DFT results

When the Σ3 (55-1)/(117)[1-10] asymmetric tilt grain boundary in fluorite CoSi2 is calculated with r²SCAN (remark: may include another fault beside the boundary; a lower structure may exist; may depend on the cell's size), the r_void,max (void center to nearest nucleus) is 2.32 angstrom.

When the asymmetric 52.2° grain boundary (5 -11 3)/(-5 -9 7) (Σ31) in CsCl-type NiAl is calculated with r²SCAN (remark: may depend on the cell's size), the circumradius of the largest empty Delaunay sphere through the nuclei is 2.12 angstrom.

We ran r²SCAN on the Σ57 (445)[1-10] symmetric tilt grain boundary in CsCl-type RhAl (remark: a lower structure may exist) and found that its r_void,max (void center to nearest nucleus) is 2.08 angstrom.

We ran r²SCAN on the Σ37 (743)[-111] symmetric tilt grain boundary in fcc Al and found that its r_void,max (void center to nearest nucleus) is 2.32 angstrom.

We ran r²SCAN on the asymmetric 45.0° grain boundary (4 -4 1)/(-1 -14 10) (Σ99) in fcc Rh and found that its circumradius of the largest empty Delaunay sphere through the nuclei is 2.16 angstrom.

We ran r²SCAN on the (21-33) twin boundary in hcp Os and found that its r_void,max (void center to nearest nucleus) is 2.16 angstrom.

We ran r²SCAN on the Σ9 [1-10] ATGB with (111) and (-1-15) boundary planes in Au (fcc) (remark: may depend on the cell's size) and found that its r_void,max (void center to nearest nucleus) is 2.21 angstrom.

When the Σ5 (210)[001] symmetric tilt grain boundary in bcc W is calculated with r²SCAN, the r_void,max (void center to nearest nucleus) is 2.09 angstrom.

We ran r²SCAN on the Σ17[1-10](334) symmetric tilt GB in BCC Nb and found that its r_void,max (void center to nearest nucleus) is 2.11 angstrom.

When the Σ61 (954)[-111] symmetric tilt grain boundary in bcc Mo is calculated with r²SCAN, the r_void,max (void center to nearest nucleus) is 2.03 angstrom.

When the asymmetric 41.0° grain boundary (1 -11 7)/(3 -3 1) (Σ57) in fcc Ir is calculated with r²SCAN, the circumradius of the largest empty Delaunay sphere through the nuclei is 2.20 angstrom.

When the Σ5 (210)[001] symmetric tilt grain boundary in diamond-cubic Si is calculated with r²SCAN, the r_void,max (void center to nearest nucleus) is 2.53 angstrom.